Relaxed structures from a DFT study of these cases:
- MoO2Cl2 adsorbed on a full inhibitor layer of butanethiol (bound by BuSH → C4H9S* + ½ H2; 7.0 per nm²) on bare Rh(111)
- the reaction MoO2Cl2 → MoO2Cl* + Cl* at a full inhibitor layer of butanethiol (bound by BuSH → C4H9S* + ½ H2; 7.0 per nm²) on bare Rh(111)
- the reaction [C4H9S]* + MoO2Cl2 → Cl* + [C4H9S]MoO2Cl at a full inhibitor layer of butanethiol (bound by BuSH → C4H9S* + ½ H2; 7.0 per nm²) on bare Rh(111)
- the reaction MoO2Cl2 → MoOCl2* + O* at a full inhibitor layer of butanethiol (bound by BuSH → C4H9S* + ½ H2; 7.0 per nm²) on bare Rh(111)
- MoO2Cl2 adsorbed on a full inhibitor layer of butanethiol (bound by BuSH → C4H9S* + ½ H2; 7.0 per nm²), less one molecule per cell, on bare Rh(111)
- the reaction MoO2Cl2 → MoOCl2* + O* at a full inhibitor layer of butanethiol (bound by BuSH → C4H9S* + ½ H2; 7.0 per nm²), less one molecule per cell, on bare Rh(111)
- the reaction MoO2Cl2 → MoO2Cl* + Cl* at a full inhibitor layer of butanethiol (bound by BuSH → C4H9S* + ½ H2; 7.0 per nm²), less one molecule per cell, on bare Rh(111)
- the reaction [C4H9S]* + MoO2Cl2 → Cl* + [C4H9S]MoO2Cl at a full inhibitor layer of butanethiol (bound by BuSH → C4H9S* + ½ H2; 7.0 per nm²), less one molecule per cell, on bare Rh(111)

They can include metastable forms and reference structures, such as a clean host or a free molecule. Learned potentials proposed many of the starting structures, and made any amorphous part.

A slab (C28H63Rh64S7, net moment 7.1 μB), relaxed in r2SCAN+rVV10 with the first 32 atoms held:
162
Lattice="10.7142 0 0 -5.3571 9.2788 0 0 0 27.5" pbc="T T F"
Rh 0 1.546 6
Rh 2.679 1.546 6
Rh 5.357 1.546 6
Rh 8.036 1.546 6
Rh -1.339 3.866 6
Rh 1.339 3.866 6
Rh 4.018 3.866 6
Rh 6.696 3.866 6
Rh -2.679 6.186 6
Rh 0 6.186 6
Rh 2.679 6.186 6
Rh 5.357 6.186 6
Rh -4.018 8.506 6
Rh -1.339 8.506 6
Rh 1.339 8.506 6
Rh 4.018 8.506 6
Rh 1.339 0.773 8.187
Rh 4.018 0.773 8.187
Rh 6.696 0.773 8.187
Rh 9.375 0.773 8.187
Rh 0 3.093 8.187
Rh 2.679 3.093 8.187
Rh 5.357 3.093 8.187
Rh 8.036 3.093 8.187
Rh -1.339 5.413 8.187
Rh 1.339 5.413 8.187
Rh 4.018 5.413 8.187
Rh 6.696 5.413 8.187
Rh -2.679 7.732 8.187
Rh 0 7.732 8.187
Rh 2.679 7.732 8.187
Rh 5.357 7.732 8.187
Rh -0.004 0.011 10.336
Rh 1.334 2.307 10.333
Rh 4.004 2.319 10.342
Rh 6.692 2.313 10.342
Rh 2.671 4.644 10.338
Rh -0.004 4.65 10.343
Rh 5.343 4.652 10.323
Rh 1.329 6.963 10.313
Rh 6.68 6.963 10.348
Rh 2.665 0.002 10.368
Rh -1.329 2.31 10.365
Rh -2.673 4.648 10.352
Rh -1.348 6.983 10.378
Rh 4.01 6.968 10.355
Rh -0.023 9.261 10.38
Rh 2.67 9.276 10.364
Rh 5.39 1.545 12.516
Rh 2.689 1.562 12.501
Rh 8.01 1.572 12.493
Rh 6.738 3.835 12.474
Rh -1.366 3.873 12.484
Rh 1.333 3.909 12.475
Rh 4.043 3.873 12.524
Rh -2.692 6.165 12.541
Rh -0.019 6.169 12.509
Rh 2.657 6.183 12.515
Rh -4.04 8.48 12.511
Rh 3.966 8.511 12.511
Rh 5.368 6.132 12.569
Rh 1.347 8.51 12.573
Rh -0.019 1.604 12.882
Rh -1.36 8.459 12.918
S 5.346 9.05 14.208
S 1.639 7.095 14.316
S 4.355 0.92 14.374
S 1.316 2.776 14.36
S 4.611 5.005 14.409
S -2.41 7.134 14.577
H 6.396 3.352 14.683
H -1.177 5.15 14.957
C 6.015 4.199 15.281
H 6.792 4.96 15.317
C -1.359 6.012 15.604
H 3.648 7.13 15.606
H 0.609 4.585 15.72
H -0.401 6.517 15.74
H 0.309 8.685 15.691
H 1.538 0.555 15.775
C 2.655 7.531 15.811
C 0.522 0.181 15.93
C 5.277 0.406 15.874
C 0.635 3.513 15.908
H 2.697 8.623 15.866
H 6.126 1.089 15.987
H -0.387 3.141 16.032
H -0.151 0.991 16.227
H 4.833 2.959 16.559
C 5.612 3.72 16.66
H -4.209 7.553 16.712
H -3.022 5.383 16.853
C -1.953 5.572 16.94
H 3.708 1.346 17.014
H 2.487 3.648 17.006
H 2.031 5.833 16.969
C 5.835 8.375 16.977
H -1.703 8.878 17.011
C 4.336 0.451 17.067
C 1.494 3.196 17.122
H 6.494 3.218 17.089
C 2.034 6.924 17.058
H 0.987 7.231 17.123
H 4.827 7.979 17.054
H 1.649 2.121 17.21
H -1.531 4.586 17.161
H 4.135 5.156 17.265
H 5.773 5.681 17.549
C 5.115 4.808 17.6
S 8.483 1.743 17.692
C -1.72 6.484 18.137
H -0.697 6.869 18.122
H -2.374 7.356 18.073
H 1.914 0.057 18.261
H 0.683 4.782 18.332
H 3.749 6.926 18.347
C 2.748 7.357 18.338
H 2.883 8.443 18.301
C -4.485 9.01 18.316
C 5.125 0.47 18.369
H 0.265 0.635 18.437
H 5.737 1.372 18.363
H -0.215 3.272 18.383
C 0.796 3.694 18.385
H 0.485 8.925 18.369
C 5.037 4.313 19.035
H 4.469 3.382 19.095
C 8.004 1.618 19.447
H 6.034 4.1 19.425
H 6.452 7.115 19.376
H -2.949 5.294 19.474
C -1.962 5.763 19.457
C -4.681 8.111 19.53
C 4.28 0.424 19.632
H 7.556 0.633 19.622
H 7.208 2.345 19.645
H -1.227 4.971 19.605
C 2.037 6.946 19.621
H 3.557 1.244 19.655
C 1.5 3.302 19.673
H 2.528 3.664 19.704
H 4.566 5.044 19.697
H 1.989 5.862 19.727
H 1.014 7.328 19.666
H -1.637 8.769 19.717
H 1.522 2.216 19.786
H 4.975 7.994 19.766
H 9.956 1.16 20.238
H -1.903 6.447 20.306
H -1.209 2.848 20.376
H -4.194 8.54 20.41
H 4.912 0.517 20.518
C 9.119 1.828 20.461
H 0.982 3.709 20.544
H 2.568 7.336 20.493
C 8.65 1.587 21.893
H 8.263 0.564 21.976
H 7.806 2.25 22.115
H -0.111 1.132 22.719
C -0.955 1.8 22.914
H -0.577 2.825 22.871
H 9.416 1.613 23.933

A slab (C24Cl2H54MoO2Rh64S6, net moment 7.6 μB), relaxed in r2SCAN+rVV10 with the first 32 atoms held:
153
Lattice="10.7142 0 0 -5.3571 9.2788 0 0 0 30" pbc="T T F"
Rh 0 1.546 6
Rh 2.679 1.546 6
Rh 5.357 1.546 6
Rh 8.036 1.546 6
Rh -1.339 3.866 6
Rh 1.339 3.866 6
Rh 4.018 3.866 6
Rh 6.696 3.866 6
Rh -2.679 6.186 6
Rh 0 6.186 6
Rh 2.679 6.186 6
Rh 5.357 6.186 6
Rh -4.018 8.506 6
Rh -1.339 8.506 6
Rh 1.339 8.506 6
Rh 4.018 8.506 6
Rh 1.339 0.773 8.187
Rh 4.018 0.773 8.187
Rh 6.696 0.773 8.187
Rh 9.375 0.773 8.187
Rh 0 3.093 8.187
Rh 2.679 3.093 8.187
Rh 5.357 3.093 8.187
Rh 8.036 3.093 8.187
Rh -1.339 5.413 8.187
Rh 1.339 5.413 8.187
Rh 4.018 5.413 8.187
Rh 6.696 5.413 8.187
Rh -2.679 7.732 8.187
Rh 0 7.732 8.187
Rh 2.679 7.732 8.187
Rh 5.357 7.732 8.187
Rh 1.331 2.32 10.349
Rh 4.013 2.319 10.323
Rh 9.369 2.321 10.347
Rh 5.354 4.627 10.344
Rh 8.028 4.639 10.308
Rh 1.347 6.947 10.344
Rh 6.687 6.952 10.349
Rh -2.682 9.271 10.34
Rh 2.672 9.265 10.342
Rh 5.352 9.269 10.344
Rh 6.7 2.314 10.363
Rh 2.687 4.649 10.398
Rh 0.01 4.651 10.362
Rh -1.346 6.959 10.359
Rh 4.013 6.952 10.367
Rh -0.018 9.263 10.352
Rh 5.378 1.517 12.52
Rh 2.624 1.569 12.491
Rh 1.323 3.836 12.497
Rh 6.696 3.839 12.491
Rh -1.323 3.87 12.548
Rh -2.712 6.167 12.505
Rh -0.022 6.158 12.526
Rh 5.356 6.196 12.541
Rh -4.027 8.506 12.546
Rh 1.308 8.53 12.491
Rh 4.031 8.497 12.499
Rh 8.024 1.538 12.56
Rh 0.005 1.562 12.557
Rh 4.011 3.823 12.568
Rh -1.395 8.555 12.615
Rh 2.701 6.165 12.981
S 1.064 7.165 14.23
S 9.375 0.956 14.288
S 4.431 2.392 14.334
S -2.471 4.754 14.266
S -2.829 8.315 14.446
S 4.357 5.797 14.508
H -1.36 6.459 15.533
H 1.033 0.472 15.62
H 2.635 1.225 15.552
H 6.472 2.222 15.573
H 5.84 3.884 15.607
H 0.005 8.704 15.649
H 1.756 8.955 15.64
C 2.102 0.291 15.739
H -0.146 2.468 15.74
C 5.575 2.831 15.719
H 8.825 2.807 15.691
H 5.453 7.563 15.701
C -1.141 2.023 15.805
H -0.661 4.847 15.843
C -1.589 5.418 15.758
H 3.701 7.784 15.767
C 0.972 8.203 15.773
C 4.501 7.05 15.857
H -3.373 5.901 16.823
C 4.879 2.542 17.034
C -2.481 5.282 16.973
H 10.066 0.393 17.121
H 8.363 0.787 17.066
C 9.365 1.232 17.078
H 4.573 1.491 17.056
H 3.959 3.135 17.095
H 7.875 4.252 17.052
H 0.371 6.628 17.108
C 1.08 7.456 17.085
H -1.854 8.701 17.102
C -2.919 8.958 17.089
H 5.291 5.565 17.187
H 3.553 5.654 17.192
C 4.458 6.273 17.165
H 2.071 7.015 17.187
H -3.448 8.005 17.194
H -0.189 8.836 18.138
H 2.644 1.515 18.211
H 6.69 2.266 18.16
C 5.758 2.836 18.244
H 6.044 3.89 18.23
H -1.502 6.74 18.202
H 1.5 9.25 18.199
C 2.11 0.565 18.287
H 1.049 0.819 18.267
C -1.198 2.105 18.322
H -0.202 2.561 18.336
H 8.81 2.936 18.255
C -1.782 5.686 18.267
C 0.809 8.403 18.256
H -0.848 5.122 18.372
C 4.507 7.147 18.413
H 5.45 7.704 18.436
H 3.718 7.904 18.362
H 7.108 5.994 19.384
C -2.651 5.479 19.498
H 8.286 0.871 19.622
C 9.272 1.345 19.619
H 4.844 1.454 19.648
C 5.072 2.519 19.564
H 4.132 3.069 19.65
C 0.919 7.747 19.625
C -2.922 9.163 19.611
H 7.853 4.421 19.671
H 3.396 5.778 19.66
C 4.342 6.324 19.681
H 0.243 6.896 19.715
H -1.876 8.847 19.656
H 10.018 0.563 19.776
O 1.491 4.1 19.755
H 5.132 5.578 19.786
H 1.93 7.383 19.81
H -3.532 8.268 19.754
H 5.696 2.796 20.416
H -2.168 5.871 20.394
H 0.672 8.456 20.418
H 2.244 0.547 20.455
H 9.321 2.01 20.482
H 4.356 6.949 20.576
Mo 1.386 3.83 21.431
O 0.97 2.224 21.745
Cl 3.362 4.314 22.435
Cl -0.15 5.225 22.353

A slab (C24Cl2H54MoO2Rh64S6, net moment 6.8 μB), relaxed in r2SCAN+rVV10 with the first 32 atoms held:
153
Lattice="10.7142 0 0 -5.3571 9.2788 0 0 0 30" pbc="T T F"
Rh 0 1.546 6
Rh 2.679 1.546 6
Rh 5.357 1.546 6
Rh 8.036 1.546 6
Rh -1.339 3.866 6
Rh 1.339 3.866 6
Rh 4.018 3.866 6
Rh 6.696 3.866 6
Rh -2.679 6.186 6
Rh 0 6.186 6
Rh 2.679 6.186 6
Rh 5.357 6.186 6
Rh -4.018 8.506 6
Rh -1.339 8.506 6
Rh 1.339 8.506 6
Rh 4.018 8.506 6
Rh 1.339 0.773 8.187
Rh 4.018 0.773 8.187
Rh 6.696 0.773 8.187
Rh 9.375 0.773 8.187
Rh 0 3.093 8.187
Rh 2.679 3.093 8.187
Rh 5.357 3.093 8.187
Rh 8.036 3.093 8.187
Rh -1.339 5.413 8.187
Rh 1.339 5.413 8.187
Rh 4.018 5.413 8.187
Rh 6.696 5.413 8.187
Rh -2.679 7.732 8.187
Rh 0 7.732 8.187
Rh 2.679 7.732 8.187
Rh 5.357 7.732 8.187
Rh 4.018 2.311 10.323
Rh 9.367 2.324 10.348
Rh 5.359 4.623 10.348
Rh 8.03 4.641 10.313
Rh 6.689 6.95 10.342
Rh 4.021 6.954 10.345
Rh -2.679 9.269 10.344
Rh 2.67 9.267 10.347
Rh 5.351 9.277 10.339
Rh 1.329 2.315 10.35
Rh 6.699 2.318 10.372
Rh 2.68 4.627 10.353
Rh 0.002 4.655 10.376
Rh 1.339 6.949 10.356
Rh -1.346 6.96 10.373
Rh -0.013 9.258 10.368
Rh 5.38 1.516 12.534
Rh 2.622 1.563 12.498
Rh 4.007 3.819 12.548
Rh 6.696 3.843 12.514
Rh -1.313 3.882 12.55
Rh 1.325 3.853 12.487
Rh -2.704 6.175 12.505
Rh -4.036 8.508 12.52
Rh 1.328 8.497 12.532
Rh 4.027 8.493 12.502
Rh 8.018 1.531 12.552
Rh 0.005 1.57 12.559
Rh 0.022 6.188 12.599
Rh 2.708 6.16 12.589
Rh 5.347 6.197 12.55
Rh -1.404 8.545 12.627
S -2.521 4.734 14.24
S 9.361 0.949 14.269
S 4.381 2.402 14.313
S 4.11 5.844 14.399
S 0.958 7.314 14.42
S -2.909 8.295 14.438
H 1.036 0.67 15.457
H 6.097 0.094 15.594
H 2.733 1.125 15.63
H 5.633 4.01 15.601
H -1.477 6.413 15.579
H 3.371 7.811 15.613
C 2.029 0.296 15.711
H 6.355 2.386 15.68
H 8.659 2.762 15.655
C 5.42 2.949 15.747
H 5.132 7.597 15.678
H -0.794 8.502 15.666
C 9.418 1.994 15.808
H -0.311 2.467 15.818
C -1.739 5.38 15.801
C 4.171 7.085 15.764
C 0.285 8.394 15.772
H -0.826 4.796 15.937
H 7.156 5.912 16.799
H 8.166 0.705 16.984
C 4.656 2.666 17.026
H 3.706 3.213 17.009
H 7.645 4.248 17.049
C -2.687 5.27 16.977
H 9.878 0.363 17.124
C 9.154 1.18 17.055
H 4.403 1.602 17.057
H 4.789 5.52 17.092
H 3.059 5.784 17.063
C 4.026 6.304 17.063
H 1.778 7.647 17.112
C 0.698 7.804 17.108
H -4.035 8.11 17.118
C -3.284 8.905 17.075
H 0.253 6.812 17.232
H -2.321 8.398 17.189
H 6.225 0.364 18.204
C 1.87 0.589 18.241
H 0.892 1.066 18.155
H 2.597 1.402 18.176
H 8.471 2.834 18.242
H -1.685 6.7 18.223
H -0.736 8.962 18.226
C 9.225 2.047 18.311
H 6.388 2.492 18.29
H -0.526 2.568 18.344
C 5.431 3.028 18.288
H 5.686 4.09 18.264
C -2.005 5.657 18.289
C 4.146 7.157 18.321
H 5.125 7.646 18.334
H 3.414 7.968 18.288
C 0.323 8.696 18.288
H -1.092 5.064 18.412
H 6.884 6.044 19.39
C -2.897 5.488 19.51
H 8.049 0.751 19.596
C 9.016 1.26 19.598
C 4.663 2.716 19.565
H 3.693 3.22 19.57
H 2.979 5.851 19.591
C 3.95 6.35 19.596
C 0.602 8.051 19.635
C -3.365 9.183 19.596
H 9.789 0.497 19.726
H 4.478 1.645 19.667
H 7.567 4.439 19.684
H 4.715 5.579 19.702
H 0.052 7.113 19.74
H -4.124 8.408 19.725
H -2.391 8.701 19.715
O 1.074 4.186 19.816
H 1.661 7.817 19.757
H 1.876 0.62 20.41
H 5.214 3.043 20.449
H -2.405 5.856 20.412
H 9.043 1.919 20.466
H 3.997 6.987 20.482
H 0.312 8.703 20.462
Mo 0.811 4.141 21.494
O -0.814 3.816 21.815
Cl 2.141 2.566 22.441
Cl 1.398 6.115 22.44

A slab (C24Cl2H54MoO2Rh64S6, net moment 7.7 μB), relaxed in r2SCAN+rVV10 with the first 32 atoms held:
153
Lattice="10.7142 0 0 -5.3571 9.2788 0 0 0 30" pbc="T T F"
Rh 0 1.546 6
Rh 2.679 1.546 6
Rh 5.357 1.546 6
Rh 8.036 1.546 6
Rh -1.339 3.866 6
Rh 1.339 3.866 6
Rh 4.018 3.866 6
Rh 6.696 3.866 6
Rh -2.679 6.186 6
Rh 0 6.186 6
Rh 2.679 6.186 6
Rh 5.357 6.186 6
Rh -4.018 8.506 6
Rh -1.339 8.506 6
Rh 1.339 8.506 6
Rh 4.018 8.506 6
Rh 1.339 0.773 8.187
Rh 4.018 0.773 8.187
Rh 6.696 0.773 8.187
Rh 9.375 0.773 8.187
Rh 0 3.093 8.187
Rh 2.679 3.093 8.187
Rh 5.357 3.093 8.187
Rh 8.036 3.093 8.187
Rh -1.339 5.413 8.187
Rh 1.339 5.413 8.187
Rh 4.018 5.413 8.187
Rh 6.696 5.413 8.187
Rh -2.679 7.732 8.187
Rh 0 7.732 8.187
Rh 2.679 7.732 8.187
Rh 5.357 7.732 8.187
Rh 1.325 2.334 10.298
Rh 4.009 2.317 10.34
Rh 9.358 2.306 10.328
Rh 5.355 4.636 10.333
Rh 8.021 4.648 10.312
Rh 1.358 6.949 10.347
Rh -2.669 9.266 10.332
Rh 2.67 9.26 10.346
Rh 6.684 2.3 10.361
Rh 0.008 4.659 10.351
Rh 2.701 4.653 10.393
Rh -4.012 6.976 10.401
Rh -1.345 6.954 10.351
Rh 4.014 6.958 10.387
Rh -0.018 9.27 10.377
Rh 5.362 9.254 10.36
Rh -0.05 1.605 12.408
Rh 2.671 1.586 12.423
Rh 8.015 1.534 12.543
Rh -1.351 3.843 12.486
Rh 6.676 3.814 12.491
Rh 1.303 3.899 12.496
Rh -0.023 6.171 12.519
Rh 5.372 6.181 12.515
Rh 1.303 8.518 12.499
Rh 5.324 1.537 12.571
Rh 4.007 3.829 12.627
Rh -2.701 6.095 12.588
Rh -1.355 8.518 12.593
Rh 4.028 8.522 12.592
Rh -4.013 8.448 12.717
Rh 2.725 6.188 13.126
Cl 1.266 1.154 14.21
S -2.443 4.5 14.324
S 0.995 7.184 14.272
S 8.553 0.415 14.434
O 1.039 3.906 14.474
S 4.522 5.796 14.537
S -2.537 7.829 14.473
S 4.512 2.423 14.612
Mo 2.681 4.11 15.159
H 6.707 2.324 15.548
H 5.479 7.718 15.534
H -0.985 2.202 15.617
H -0.44 4.543 15.619
H 1.283 9.063 15.692
H -0.231 0.634 15.847
C 9.528 1.149 15.818
C -1.423 4.979 15.8
H -1.348 6.067 15.751
H -0.34 8.363 15.796
C 5.788 2.792 15.905
H 5.94 3.872 15.915
C 4.733 7.01 15.897
C 0.723 8.142 15.864
H 3.269 0.426 15.97
H 3.783 7.527 16.01
C -2.722 8.821 16.058
H -3.747 9.173 16.114
O 2.605 5.273 16.395
Cl 1.905 2.611 16.971
C 8.816 0.889 17.132
H 8.536 3.422 17.069
C -2.033 4.503 17.102
H 6.199 5.976 17.07
H 2.187 7.205 17.102
C 1.127 7.439 17.141
H 7.867 1.426 17.173
C 5.297 2.259 17.245
H 7.687 4.933 17.237
H 4.576 5.346 17.234
C 5.151 6.268 17.156
H 0.641 6.465 17.203
H 3.204 9.107 17.185
H 5.401 1.171 17.257
H 4.228 2.457 17.339
H -1.435 7.599 17.299
C -2.435 8.024 17.314
H -3.122 7.179 17.386
H -0.057 0.736 18.2
H -0.175 4.399 18.193
C 9.699 1.245 18.325
H -0.766 2.306 18.295
C -1.159 4.872 18.3
H -0.982 5.947 18.28
H 5.911 3.957 18.399
C 4.911 7.07 18.427
H 3.92 7.523 18.356
C 0.871 8.23 18.425
H 1.46 9.149 18.417
H 1.793 0.142 18.503
H 3.491 0.45 18.507
H 7.043 2.639 18.483
C 5.977 2.87 18.467
H 5.618 7.901 18.495
H -0.167 8.549 18.49
C -2.596 8.917 18.548
C -1.782 4.525 19.645
H 4.214 5.426 19.649
H 2.27 7.08 19.628
C 9.104 0.876 19.678
C 4.967 6.218 19.687
H 0.614 6.513 19.733
C 1.23 7.411 19.659
H 8.13 1.344 19.842
C 5.332 2.407 19.766
H 4.267 2.653 19.779
H -1.935 3.454 19.765
H -2.752 5.012 19.761
H 5.94 5.738 19.809
H 3.603 9.078 19.774
H 5.422 1.325 19.893
C -2.476 8.159 19.863
H -3.258 7.404 19.955
H -1.517 7.644 19.952
H 9.762 1.196 20.489
H -1.145 4.861 20.468
H 5.801 2.884 20.631
H 4.783 6.819 20.581
H 1.091 7.993 20.573
H -2.568 8.838 20.713

A slab (C24H54Rh64S6, net moment 7.3 μB), relaxed in r2SCAN+rVV10 with the first 32 atoms held:
148
Lattice="10.7142 0 0 -5.3571 9.2788 0 0 0 27.5" pbc="T T F"
Rh 0 1.546 6
Rh 2.679 1.546 6
Rh 5.357 1.546 6
Rh 8.036 1.546 6
Rh -1.339 3.866 6
Rh 1.339 3.866 6
Rh 4.018 3.866 6
Rh 6.696 3.866 6
Rh -2.679 6.186 6
Rh 0 6.186 6
Rh 2.679 6.186 6
Rh 5.357 6.186 6
Rh -4.018 8.506 6
Rh -1.339 8.506 6
Rh 1.339 8.506 6
Rh 4.018 8.506 6
Rh 1.339 0.773 8.187
Rh 4.018 0.773 8.187
Rh 6.696 0.773 8.187
Rh 9.375 0.773 8.187
Rh 0 3.093 8.187
Rh 2.679 3.093 8.187
Rh 5.357 3.093 8.187
Rh 8.036 3.093 8.187
Rh -1.339 5.413 8.187
Rh 1.339 5.413 8.187
Rh 4.018 5.413 8.187
Rh 6.696 5.413 8.187
Rh -2.679 7.732 8.187
Rh 0 7.732 8.187
Rh 2.679 7.732 8.187
Rh 5.357 7.732 8.187
Rh 2.686 0.004 10.32
Rh 2.672 4.631 10.328
Rh 5.37 4.629 10.334
Rh 1.339 6.948 10.343
Rh 4.016 6.96 10.341
Rh -5.355 9.277 10.338
Rh 0.003 9.267 10.338
Rh 2.67 9.275 10.348
Rh -1.341 2.324 10.351
Rh 1.334 2.314 10.37
Rh 4.025 2.318 10.356
Rh 6.707 2.315 10.371
Rh -0.013 4.644 10.374
Rh -2.685 4.661 10.352
Rh -1.354 6.955 10.353
Rh 6.685 6.957 10.36
Rh 8.016 1.503 12.539
Rh 6.659 3.807 12.511
Rh 1.321 3.851 12.49
Rh 4.005 3.855 12.511
Rh 2.685 6.16 12.536
Rh 5.332 6.206 12.54
Rh -4.021 8.538 12.481
Rh -1.327 8.527 12.461
Rh 4.006 8.475 12.52
Rh 5.365 1.549 12.586
Rh 0.044 1.572 12.56
Rh 2.683 1.615 12.614
Rh -1.313 3.862 12.552
Rh 0.004 6.154 12.561
Rh 1.318 8.483 12.558
Rh -2.722 6.168 12.772
S 9.418 0.761 14.209
S -2.848 7.895 14.245
S 8.072 4.431 14.256
S 4.062 5.565 14.294
S 4.088 1.453 14.45
S 0.928 7.17 14.373
H 5.116 3.398 15.497
H -4.791 8.403 15.499
H 2.785 7.058 15.647
H -0.683 8.51 15.643
H 7.673 1.371 15.741
H 9.016 2.523 15.714
C 8.761 1.467 15.789
C 4.36 2.677 15.807
H -1.83 6.075 15.797
C 3.738 6.558 15.831
C -3.901 7.835 15.768
C 0.303 8.092 15.844
H 3.411 3.199 15.935
C -1.982 5.003 15.908
H 6.545 6.789 15.919
H 4.519 7.307 15.875
H 1.002 8.931 15.906
H -0.999 4.532 15.998
H 2.264 0.247 16.786
H 5.76 1.487 16.924
H 6.849 5.144 16.946
C 9.358 0.833 17.026
H -0.264 0.914 16.976
H 2.857 5.007 17.026
H -2.177 8.053 17.041
C -3.193 8.448 16.96
C 4.762 1.914 17.065
H 7.611 3.582 17.074
C 7.821 4.655 17.07
H 4.604 5.073 17.105
C 3.709 5.696 17.075
H 1.23 6.591 17.092
C 0.362 7.257 17.116
H 3.757 9.046 17.05
H 4.089 1.065 17.197
H -0.503 6.6 17.171
H 7.75 1.576 18.234
H 5.436 3.599 18.212
H -4.942 8.597 18.186
C 8.843 1.513 18.293
H 9.204 2.544 18.308
C 4.74 2.765 18.329
H 2.768 7.191 18.302
C -3.931 8.202 18.269
H -0.419 8.843 18.329
H 1.316 8.755 18.325
H 3.747 3.211 18.432
C -2.272 5.075 18.402
H -2.127 6.158 18.395
C 3.631 6.526 18.353
H -4.038 7.124 18.423
H 4.502 7.178 18.399
C 0.411 8.136 18.362
H -1.266 4.647 18.482
H 2.182 0.635 19.355
C -3.248 8.829 19.473
C 9.238 0.823 19.592
H 6.074 1.556 19.558
C 5.085 2.016 19.61
C 7.62 4.691 19.622
H 2.719 5.012 19.626
H 6.63 5.152 19.589
C 3.566 5.703 19.633
H -2.236 8.441 19.604
H 3.533 9.067 19.617
H -0.393 0.814 19.723
H 7.477 3.611 19.684
H 1.159 6.63 19.742
C 0.362 7.37 19.677
H 4.368 1.22 19.817
H 4.468 5.105 19.77
H -0.583 6.836 19.791
H -3.801 8.63 20.394
H 8.808 1.341 20.453
H 5.081 2.695 20.467
H -2.608 5.02 20.544
H 3.46 6.349 20.508
H 0.464 8.047 20.529

A slab (C24Cl2H54MoO2Rh64S6, net moment 7.9 μB), relaxed in r2SCAN+rVV10 with the first 32 atoms held:
153
Lattice="10.7142 0 0 -5.3571 9.2788 0 0 0 30" pbc="T T F"
Rh 0 1.546 6
Rh 2.679 1.546 6
Rh 5.357 1.546 6
Rh 8.036 1.546 6
Rh -1.339 3.866 6
Rh 1.339 3.866 6
Rh 4.018 3.866 6
Rh 6.696 3.866 6
Rh -2.679 6.186 6
Rh 0 6.186 6
Rh 2.679 6.186 6
Rh 5.357 6.186 6
Rh -4.018 8.506 6
Rh -1.339 8.506 6
Rh 1.339 8.506 6
Rh 4.018 8.506 6
Rh 1.339 0.773 8.187
Rh 4.018 0.773 8.187
Rh 6.696 0.773 8.187
Rh 9.375 0.773 8.187
Rh 0 3.093 8.187
Rh 2.679 3.093 8.187
Rh 5.357 3.093 8.187
Rh 8.036 3.093 8.187
Rh -1.339 5.413 8.187
Rh 1.339 5.413 8.187
Rh 4.018 5.413 8.187
Rh 6.696 5.413 8.187
Rh -2.679 7.732 8.187
Rh 0 7.732 8.187
Rh 2.679 7.732 8.187
Rh 5.357 7.732 8.187
Rh 1.321 2.32 10.34
Rh 4.01 2.312 10.34
Rh 6.7 2.304 10.346
Rh 9.367 2.314 10.334
Rh -2.674 4.636 10.328
Rh 5.363 4.622 10.31
Rh 1.351 6.947 10.345
Rh 2.667 9.258 10.339
Rh 2.673 4.641 10.38
Rh -0.005 4.655 10.351
Rh -1.345 6.958 10.354
Rh 4.011 6.95 10.372
Rh 6.682 6.951 10.363
Rh -5.351 9.278 10.38
Rh -2.673 9.276 10.36
Rh -0.022 9.277 10.37
Rh 7.988 1.525 12.542
Rh 4.011 3.837 12.472
Rh 6.653 3.814 12.481
Rh -2.712 6.141 12.516
Rh 5.359 6.15 12.532
Rh -0.018 6.199 12.513
Rh 1.297 8.532 12.498
Rh 4.072 8.473 12.52
Rh -0.039 1.504 12.591
Rh 2.642 1.533 12.554
Rh 5.377 1.55 12.593
Rh -1.376 3.89 12.597
Rh 1.412 3.888 12.579
Rh -4.009 8.492 12.583
Rh -1.38 8.535 12.604
Rh 2.712 6.204 12.937
O 0.022 3.127 13.73
S 1.094 7.183 14.236
S 9.097 0.6 14.324
S 8.011 4.672 14.278
S -2.711 7.997 14.433
O 2.097 1.68 14.527
S 4.335 5.57 14.481
Mo 2.966 3.177 14.745
S 5.02 1.827 14.801
H 7.183 2.469 15.439
H 0.236 1.666 15.512
H -0.734 4.488 15.557
H -1.449 6.104 15.682
H 5.492 7.289 15.653
C -0.792 1.431 15.774
Cl 1.472 4.588 15.824
C -1.653 5.034 15.758
H 0.097 8.587 15.825
H 1.845 8.833 15.756
H -1.333 2.374 15.858
C 4.572 6.747 15.89
H 3.744 7.453 15.868
C 1.063 8.077 15.883
H 3.375 0.424 15.971
C 6.237 2.558 15.968
H 5.997 3.616 16.049
C -2.756 8.941 16.022
H 1.639 0.164 16.076
H 5.177 9.064 17.009
C 9.832 0.619 17.051
H 8.237 3.574 17.085
C -2.251 4.64 17.093
H 5.514 5.276 17.127
H 0.481 6.449 17.138
H 2.187 6.746 17.143
C 1.22 7.247 17.14
H 8.838 0.173 17.165
Cl 3.238 2.7 17.166
C 4.656 5.952 17.18
H -3.264 7.233 17.245
H -1.548 7.593 17.176
C -2.538 8.052 17.229
C 6.266 1.846 17.329
H 7.513 5.154 17.26
H 3.78 5.303 17.268
H 5.484 1.088 17.353
H 7.217 1.313 17.408
H 0.421 1.942 18.141
H -0.337 4.441 18.063
H -1.276 2.343 18.232
C -0.578 1.505 18.256
C -1.293 4.94 18.251
H -1.084 6.009 18.252
H 5.181 3.316 18.446
C 4.772 6.806 18.436
H 5.655 7.447 18.374
C 1.073 8.039 18.438
H 1.761 0.147 18.493
H 3.475 0.38 18.495
H 3.917 7.486 18.492
H 0.094 8.523 18.471
H 1.806 8.846 18.469
C -2.649 8.88 18.509
C 6.098 2.741 18.554
H 6.912 3.459 18.606
C 10.01 0.803 19.603
C -1.811 4.568 19.636
H 0.025 0 19.72
H 9.018 0.362 19.728
H -1.974 3.496 19.75
H 5.752 5.352 19.71
C 4.844 5.959 19.698
H 0.544 6.333 19.681
H 2.254 6.726 19.7
C 1.255 7.16 19.669
H 3.998 5.269 19.759
H -3.319 7.296 19.84
C -2.544 8.065 19.79
H 5.206 1.26 19.869
C 6.046 1.959 19.859
H -2.754 5.071 19.858
H -1.578 7.562 19.872
H 6.96 1.382 20.024
H -0.549 1.51 20.421
H -1.093 4.87 20.402
H 4.843 6.581 20.596
H 1.112 7.739 20.584
H 5.926 2.634 20.709
H -2.657 8.705 20.667
